Computed values

Calculations on the indium selenide In3Se2 (space group R-3m, rhombohedral) with LDA yield a formation energy of -0.38 eV/atom.